First-principles data

1. bare Mo(110), surface Mo atom (bonded to 10 Mo, and to As of the adsorbate; level with the adsorbate-free surface's top heavy atom; one of 2 alike) beside reacted AsH3 (split into As (on Mo) and 3 × H (on Mo)), coverage 0.89 per nm²: r2SCAN+rVV10 (remark: other products may be lower) shortest Mo-Mo bond distance 2.66 Å, longest Mo–Mo bond length 3.28 Å, distance from surface Mo to the bonded As atom of the adsorbate 2.49 Å